DFT results

According to RPBE//r²SCAN+rVV10, the reaction GeCl2(g) + H* → GeHCl2* (insertion in a surface bond) at a surface Si atom on H-terminated Si(111) (1.15 nm² cell) (remark: not checked against measurements) has an Ea (relative to the adsorbed state) of 1.29 eV, a transition-state energy relative to the separated reactants of 1.38 eV, a backward reaction barrier of 1.42 eV and an overall reaction barrier, maximum energy rise from any state to a subsequent state of 1.38 eV.
According to r²SCAN+rVV10, the reaction H2O → OH* + H* (dissociative adsorption) on TiO2(101) (anatase), bare (1.16 nm² cell) (remark: this method missed its lab check on barriers) has a forward barrier from the adsorbed state of 0.63 eV, a transition-state energy relative to the separated reactants of -0.42 eV and a ΔE‡_rev of 0.24 eV.
At the RPBE//r²SCAN+rVV10 level, the reaction O-H* + Sn(iPr)(NMe2)3 → O-Sn(iPr)(NMe2)2* + HNMe2 (first ligand exchange) on hydroxylated rutile SnO2(110) with 4.7 on-top OH and 4.7 bridging OH per square nanometre (1.29 nm² cell) (remark: r2SCAN+rVV10 missed its lab check on barriers; a barrierless path may exist; a lower path may exist; sensitive to the slab's thickness) shows an Ea (relative to the adsorbed state) of 0.09 eV and a transition-state energy relative to the separated reactants of 0.67 eV.
According to rev-vdW-DF2//r²SCAN+rVV10, the reaction AsH* → As* + H* (decomposition of an adsorbed fragment; the group's H moves to a surface Ge atom that is bonded to its site) bridging neighbouring atoms of two dimers in one row (Ge and Ge) on otherwise clean Si(001)-2×1, with its top layer of Ge (2.36 nm² cell) (remark: r2SCAN+rVV10 missed its lab check on barriers) has an Ea of 0.94 eV and a ΔE‡_rev of 0.60 eV.
According to HSE06-D3(BJ)//r²SCAN+rVV10 with a ωB97M-V cluster correction, the etch step (*O)2SiF2 + ClF3(g) → (*O)SiF3 + *OClF2 (ClF3 breaking the Si-O back bond) on α-quartz SiO2(0001) surface with 9.7 geminal OH groups per nm² (1.44 nm² cell) (remark: r2SCAN+rVV10 missed its lab check on barriers; a lower path may exist) has a forward barrier from the adsorbed state of 1.59 eV, a transition-state energy relative to the separated reactants of 1.13 eV, a ΔE‡_rev of 0.43 eV and an effective barrier (largest energy rise from an earlier to a later state along the pathway) of 1.59 eV.
At the rev-vdW-DF2//r²SCAN+rVV10 level, the reaction O-H* + B(OiPr)3 → O-B(OiPr)2* + iPrOH (first ligand exchange) on hydroxylated α-Al2O3(0001) surface bearing 15.3 bridging OH per nm² (1.37 nm² cell) (remark: r2SCAN+rVV10 missed its lab check on barriers; a higher saddle may lie on the way; a lower path may exist) shows a forward barrier from the adsorbed state of 1.37 eV, a transition-state energy relative to the separated reactants of 0.52 eV, a back-reaction barrier from the surface-bound products of 1.29 eV and an overall kinetic barrier (largest E_later − E_earlier over all pairs of states, counting desorption) of 1.37 eV.
According to RPBE//r²SCAN+rVV10, the reaction SbH3(g) → SbH2* + H* (dissociative adsorption) at the two atoms of one dimer (bare Ge and bare Ge) on clean Ge(001)-2x1 (2.56 nm² cell) (remark: r2SCAN+rVV10 missed its lab check on barriers; a barrierless path may exist) has an Ea (relative to the adsorbed state) of 0.61 eV, a transition-state energy relative to the separated reactants of 0.42 eV and a backward reaction barrier of 1.58 eV.
According to r²SCAN+rVV10, the etch step (*N)2(*NH)Si(OH) + H2O(g) + NH3(g) → (*N)(*NH)Si(OH)2 + *NH + NH3(g) (H2O breaking the Si-N back bond (to *N), with NH3 as the proton's relay) on β-Si3N4(0001) with surface group densities of 6.0 nm⁻² for NH2 and 6.0 nm⁻² for NH (1.50 nm² cell) (remark: this method missed its lab check on barriers) has a forward barrier from the adsorbed state of 2.28 eV, a transition-state energy relative to the separated reactants of 1.32 eV, an energy barrier for the back reaction from the adsorbed product complex of 0.74 eV and an overall barrier height (greatest energy of any state above any preceding one, desorption steps included) of 2.28 eV.